First-principles data

monoclinic SnMnCe (C2/m), (1 0 0)-oriented surface by DFT (r2SCAN) -> r2SCAN molecular adsorption energy of H$_2$ -0.12 eV